KLiNb2O6 (R3) | hybrid DFT (HSE06) (remark: doubtful: the cell and its end members may not have kept one structure) | energy of mixing from LiNbO3 and KNbO3 in the R3c structure 49.22 meV/atom